cadmium mercury oxide Cd<sub>4</sub>HgO<sub>5</sub> in I4/m, (001) facet, slab thickness = 7.1 Å by DFT (PBEsol) -> surface energy 0.65 J/m2
VW in P4/nmm, (110) surface, 8.7 Å film by hybrid DFT (HSE06) (remark: doubtful: it includes the strain energy of another functional's geometry) -> surface energy 3.23 J/m2
lanthanum tantalum germanide LaTaGe in P4/nmm, (100) facet, slab thickness = 6.1 Å by optB88-vdW (remark: doubtful: it includes the strain energy of another functional's geometry) -> surface energy 1.71 J/m2
YZr<sub>3</sub> intermetallic in P6<sub>3</sub>/mmc, (10-10) facet, slab thickness = 11.4 Å by DFT (PBEsol) -> surface energy 1.41 J/m2
Ni<sub>5</sub>In intermetallic in Cmmm, (100) facet, slab thickness = 5.5 Å by PET-OMat-S (machine-learned potential) -> surface energy 1.87 J/m2
Y<sub>4</sub>Ru<sub>2</sub>Ag intermetallic in R-3m, (10-11) facet, slab thickness = 8.2 Å by optB88-vdW (remark: doubtful: it includes the strain energy of another functional's geometry) -> surface energy 1.25 J/m2
Zr2Sn in I4/mcm, (101) surface, 10.9 Å film by hybrid DFT (HSE06) (remark: doubtful: it includes the strain energy of another functional's geometry) -> surface energy 1.62 J/m2
MoCo<sub>3</sub>Al<sub>2</sub> intermetallic in P4/mmm, (101) facet, slab thickness = 7.9 Å by PET-OMat-S (machine-learned potential) -> surface energy 2.60 J/m2